GaRh2Sc in Cmcm / GGA-PBEsol / D(E) averaged from about 0.2 eV below to about 0.2 eV above E_F: 0.578 states/eV per atom / Hill shear modulus: 53.11 GPa / Young's modulus (Voigt–Reuss–Hill average): 143.9 GPa / polycrystalline Poisson's ratio ν (Hill average): 0.355 / polycrystalline longitudinal sound velocity: 5.192 km s⁻¹ / transverse sound velocity v_t of the polycrystalline aggregate: 2.465 km s⁻¹
B2 RuV / GGA-PBEsol / D(E) averaged from about 0.2 eV below to about 0.2 eV above E_F: 1.611 states/eV per atom / average Fermi velocity: 3.093 10⁵ m/s